According to r²SCAN, a neutral missing Al atom in AlSc2Se (Cmcm) (at the Al-rich extreme) has an E_form of 2.05 eV.
At the r²SCAN level, the FeCa4O6 (11-20) surface (R-3c) shows an E_surf of 0.80 J/m2.
According to a search for hops corrected in HSE06 (with a learned potential, which alone relaxed some or all structures), rock-salt BaO (ion: O, by: vacancy, directions: 3) has an O vacancy migration barrier for 3D diffusion (HSE06) of 0.78 eV.
At the RPBE level, the CdAuSb (100) surface (F-43m) shows a hydrogen adsorption energy calculated with the RPBE functional of 0.29 eV, an energy of adsorption of OOH (GGA-RPBE) of 3.906 eV and a relative adsorption energy E_ad(H) − E_ad(OOH) at the RPBE level of -3.61 eV.
According to GGA-PBEsol, the (112) surface of CaMgSi (Pnma) has an E_surf of 0.95 J/m2.
According to G₀W₀@r²SCAN (with r²SCAN's spin-orbit coupling added), InBiTe3 (P21/m) has a calculated spin-orbit-corrected G0W0 minimum direct gap of 0.47 eV and a calculated ΔE_g (direct minus fundamental, SOC-corrected G0W0) of 0.04 eV.
According to r²SCAN, sphalerite-type CdSe (spin-paired calculation) has a density ρ of 5.52 g/cm^3 and an E_coh per atom of 2.57 eV per atom. Measurements on CdSe (P63mc) find a cohesive energy of 484 kJ/mol, or 2.51 eV per atom (heats of formation). Measurements on CdSe (zincblende, F-43m) find a density of 5.74 g/cm³ (300 K).
According to r²SCAN, the (100) surface of NaBaNdWO6 (F-43m) (remark: 4f levels left out) has an E_vac − E_VBM of 4.60 eV.